First-principles data

[transition-state theory with Eckart tunneling on PBE0-D3(BJ)//ωB97X-D3(BJ)] the gas-phase ligand exchange W((CH3)3CN)2(N(CH3)2)2 + Si2H6 → WH((CH3)3CN)2(N(CH3)2) + CH3N(CH3)SiH2SiH3 (remark: not checked against measurements): log10 of the high-pressure-limit rate constant (cm³ molecule⁻¹ s⁻¹) at 100 °C = -21.7, log10 of the high-pressure-limit rate constant (cm³ molecule⁻¹ s⁻¹) at 200 °C = -20.6, log10 of the high-pressure-limit rate constant (cm³ molecule⁻¹ s⁻¹) at 300 °C = -19.8, log10 of the high-pressure-limit rate constant (cm³ molecule⁻¹ s⁻¹) at 400 °C = -19.3
[transition-state theory with Eckart tunneling on PW6B95-D3(BJ)//ωB97X-D3(BJ)] gas-phase abstraction Ni(tmeda)Cl₂ + F → Ni(CH₃N(CH₂)CH₂CH₂N(CH₃)CH₃)Cl₂ + HF, tmeda: tetramethylethylenediamine (remark: not checked against measurements; in ωB97M-V at 300 °C it's limited by collisions, so only an upper bound; spin-contaminated; part of the path wasn't followed, so the barrier may be higher; overstated, as the saddle lies below the reactants): log10 of the high-pressure-limit rate constant (cm³ molecule⁻¹ s⁻¹) at 100 °C = -9.3, log10 of the high-pressure-limit rate constant (cm³ molecule⁻¹ s⁻¹) at 200 °C = -9.2, log10 of the high-pressure-limit rate constant (cm³ molecule⁻¹ s⁻¹) at 300 °C = -9.2, log10 of the high-pressure-limit rate constant (cm³ molecule⁻¹ s⁻¹) at 400 °C = -9.2
[transition-state theory with Eckart tunneling on ωB97M-V//ωB97X-D3(BJ) (ωB97X-V for some structures)] gas-phase silylation Ni(tmeda)Cl2 + SiH2Cl2 → Ni(SiHCl2)(tmeda)Cl + HCl, tmeda: tetramethylethylenediamine (remark: not checked against measurements; needs a change of spin, so may be far slower): decadic logarithm of the infinite-pressure rate coefficient in cm³ s⁻¹ molecule⁻¹ for the triplet route at 100 °C = -34.0, decadic logarithm of the infinite-pressure rate coefficient in cm³ s⁻¹ molecule⁻¹ for the triplet route at 200 °C = -30.1, decadic logarithm of the infinite-pressure rate coefficient in cm³ s⁻¹ molecule⁻¹ for the triplet route at 300 °C = -27.5, decadic logarithm of the infinite-pressure rate coefficient in cm³ s⁻¹ molecule⁻¹ for the triplet route at 400 °C = -25.7
[transition-state theory with Eckart tunneling on PW6B95-D3(BJ)//ωB97X-D3(BJ)] gas-phase silylation Pt(acac)2 + SiHCl₃ = Pt(SiCl₃)(acac) + Hacac, Hacac: acetylacetone (enol), acac: acetylacetonate (remark: not checked against measurements): log10 of the high-pressure-limit rate constant (cm³ molecule⁻¹ s⁻¹) at 100 °C = -29.5, log10 of the high-pressure-limit rate constant (cm³ molecule⁻¹ s⁻¹) at 200 °C = -26.4, log10 of the high-pressure-limit rate constant (cm³ molecule⁻¹ s⁻¹) at 300 °C = -24.4, log10 of the high-pressure-limit rate constant (cm³ molecule⁻¹ s⁻¹) at 400 °C = -22.9
[transition-state theory with Eckart tunneling on PBE0-D3(BJ)//ωB97X-D3(BJ)] SiH₃N(CH₃)₂(g) + CH₃CH₂OH(g) → SiH₂(N(CH₃)₂)(OCH₂CH₃)(g) + H₂(g) (remark: the same calculation in ωB97M-V missed its lab check on rates): log10 of the high-pressure-limit rate constant (cm³ molecule⁻¹ s⁻¹) at 100 °C = -29.1, log10 of the high-pressure-limit rate constant (cm³ molecule⁻¹ s⁻¹) at 200 °C = -26.3, log10 of the high-pressure-limit rate constant (cm³ molecule⁻¹ s⁻¹) at 300 °C = -24.4, log10 of the high-pressure-limit rate constant (cm³ molecule⁻¹ s⁻¹) at 400 °C = -23.1
[transition-state theory with Eckart tunneling on CCSD(T)//ωB97X-D3(BJ)] the gas-phase protolysis Ta(CH3)3Cl2 + CH3OH → Ta(CH3O)(CH3)2Cl2 + CH4 (remark: the same calculation in ωB97M-V missed its lab check on rates; its basis overbinds saddles with such heavy atoms, so the barrier is probably too low): log10 of the high-pressure-limit rate constant (cm³ molecule⁻¹ s⁻¹) at 100 °C = -18.4, log10 of the high-pressure-limit rate constant (cm³ molecule⁻¹ s⁻¹) at 200 °C = -17.6, log10 of the high-pressure-limit rate constant (cm³ molecule⁻¹ s⁻¹) at 300 °C = -17.1, log10 of the high-pressure-limit rate constant (cm³ molecule⁻¹ s⁻¹) at 400 °C = -16.7
[transition-state theory with Eckart tunneling on PBE0-D3(BJ)//ωB97X-D3(BJ)] gas-phase conversion of Mo(OH)₂Cl₂ to Mo(OH)₃Cl via protonolysis by H₂O with release of HCl (remark: the same calculation in ωB97M-V missed its lab check on rates; overstated, as the saddle lies below the reactants): log10 of the high-pressure-limit rate constant (cm³ molecule⁻¹ s⁻¹) at 100 °C = -14.6, log10 of the high-pressure-limit rate constant (cm³ molecule⁻¹ s⁻¹) at 200 °C = -13.7, log10 of the high-pressure-limit rate constant (cm³ molecule⁻¹ s⁻¹) at 300 °C = -13.4, log10 of the high-pressure-limit rate constant (cm³ molecule⁻¹ s⁻¹) at 400 °C = -13.4
[transition-state theory with Eckart tunneling on r2SCAN-D4//ωB97X-D3(BJ)] SiCl(CH₂)(CH₃)₂ + CHF₃ abstraction channel of the gas-phase SiCl(CH₃)₃ + CF₃ reaction: log10 of the high-pressure-limit rate constant (cm³ molecule⁻¹ s⁻¹) at 100 °C = -16.4, log10 of the high-pressure-limit rate constant (cm³ molecule⁻¹ s⁻¹) at 200 °C = -15.9, log10 of the high-pressure-limit rate constant (cm³ molecule⁻¹ s⁻¹) at 300 °C = -15.6, log10 of the high-pressure-limit rate constant (cm³ molecule⁻¹ s⁻¹) at 400 °C = -15.3